First-principles data

Formula	Symmetry	Case	Method	Result
Mo3Se2STe3	-	sheet	PBEsol	average nearest-neighbor distance 2.534 Å; thickness excluding van der Waals radii 3.733 Å; a 3.360 Å; lattice parameter b 17.39 Å; average distance d_avg from S to the 3 nearest atoms 2.404 Å; average distance d_avg from Se to the 3 nearest atoms 2.524 Å
ReWS4	Pm	two-dimensional (2D) nanosheet, 1 layer	PBE+D3(BJ)	average nearest-neighbor distance 2.395 Å; thickness excluding van der Waals radii 3.300 Å; a 3.116 Å; lattice parameter b 5.496 Å
TiO2(B)	C2/m	(110) surface, 3.6 Å film	PBEsol	average nearest-neighbor distance 1.815 Å; separation of the film's two opposite outermost atomic planes 2.943 Å; shortest interatomic distance d_min 1.782 Å
SbNbSe4	P2/m	two-dimensional (2D) nanosheet, 1 layer	PBE+D3(BJ)	average nearest-neighbor distance 2.625 Å; thickness excluding van der Waals radii 3.167 Å; a 3.666 Å; lattice parameter b 6.746 Å
MnFeCl4	C2/m	sheet, 1 layer	rev-vdW-DF2	average nearest-neighbor distance 2.479 Å; thickness excluding van der Waals radii 2.807 Å; a 3.563 Å; lattice parameter b 6.231 Å
NbMo(010)	Cmmm	4.6 Å film	PBE	average nearest-neighbor distance 2.613 Å; separation of the film's two opposite outermost atomic planes 2.329 Å; shortest interatomic distance d_min 2.445 Å
ordered Cs0.5Rb0.5(110)	Pm-3m	16.3 Å film	PBE	average nearest-neighbor distance 5.066 Å; separation of the film's two opposite outermost atomic planes 12.61 Å; shortest interatomic distance d_min 5.061 Å
RuTi(110)	Pm-3m	10.7 Å film	LDA	average nearest-neighbor distance 2.562 Å; separation of the film's two opposite outermost atomic planes 8.572 Å; shortest interatomic distance d_min 2.484 Å
ordered Ta0.8Nb0.2C	-	(100)-cut slab, about 9 Å thick ({211} on the underlying cubic axes), with Hf for the outermost Ta	PBE	average nearest-neighbor distance 2.141 Å; thickness excluding van der Waals radii 8.031 Å; first-neighbor distance from a substitutional site to the film's host atoms 2.152 Å
rock-salt ZnO	Fm-3m	(001) surface, 6.4 Å film	PBEsol	average nearest-neighbor distance 2.119 Å; separation of the film's two opposite outermost atomic planes 4.297 Å; shortest interatomic distance d_min 2.102 Å
NbMo2(10-10)	P-3m1	11.6 Å film	r2SCAN	average nearest-neighbor distance 2.630 Å; separation of the film's two opposite outermost atomic planes 9.993 Å; shortest interatomic distance d_min 2.518 Å
VNiF(11-20)	R3m	6.6 Å film	PBE	average nearest-neighbor distance 2.120 Å; separation of the film's two opposite outermost atomic planes 5.797 Å; shortest interatomic distance d_min 1.978 Å
Ge3SSeTe	P3m1	(11-20) surface, 9.9 Å film	PBEsol	average nearest-neighbor distance 2.520 Å; separation of the film's two opposite outermost atomic planes 8.230 Å; shortest interatomic distance d_min 2.299 Å
TaWMo2(110)	Fm-3m	4.5 Å film	PBEsol	average nearest-neighbor distance 2.580 Å; separation of the film's two opposite outermost atomic planes 2.285 Å; shortest interatomic distance d_min 2.554 Å
ThRhAl(10-10)	P-62m	18.4 Å film	r2SCAN	average nearest-neighbor distance 2.752 Å; separation of the film's two opposite outermost atomic planes 17.24 Å; shortest interatomic distance d_min 2.575 Å
HgZn2Se3(100)	Imm2	8.2 Å film	PBEsol	average nearest-neighbor distance 2.432 Å; separation of the film's two opposite outermost atomic planes 6.698 Å; shortest interatomic distance d_min 2.383 Å
TiSnS4	Imma	(110) surface, 5.0 Å film	PBEsol	average nearest-neighbor distance 2.345 Å; separation of the film's two opposite outermost atomic planes 3.130 Å; shortest interatomic distance d_min 2.271 Å
YNi2B2C(100)	I4/mmm	7.0 Å film	PBEsol	average nearest-neighbor distance 1.822 Å; separation of the film's two opposite outermost atomic planes 5.470 Å; shortest interatomic distance d_min 1.458 Å
SiGe2N4	P21/m	(010) surface, 6.0 Å film	PBEsol	average nearest-neighbor distance 1.726 Å; separation of the film's two opposite outermost atomic planes 5.090 Å; shortest interatomic distance d_min 1.627 Å
YSc2InN4(100)	I-4m2	6.9 Å film	PBEsol	average nearest-neighbor distance 2.215 Å; separation of the film's two opposite outermost atomic planes 4.712 Å; shortest interatomic distance d_min 2.152 Å
geikielite (MgTiO3)	-	(11-20)-oriented surface, 10.1 Å film	PBEsol	average nearest-neighbor distance 1.884 Å; separation of the film's two opposite outermost atomic planes 9.493 Å; shortest interatomic distance d_min 1.742 Å
RuIrCo3(110)	I4mm	3.7 Å film	PBEsol	average nearest-neighbor distance 2.356 Å; separation of the film's two opposite outermost atomic planes 1.788 Å; shortest interatomic distance d_min 2.289 Å
ThCr2Si2-type BaRu2As2(101)	-	7.9 Å film	PBE	average nearest-neighbor distance 2.618 Å; separation of the film's two opposite outermost atomic planes 6.746 Å; shortest interatomic distance d_min 2.392 Å
fcc Co(111)	-	22.1 Å film	PBEsol	average nearest-neighbor distance 2.425 Å; separation of the film's two opposite outermost atomic planes 19.92 Å; shortest interatomic distance d_min 2.398 Å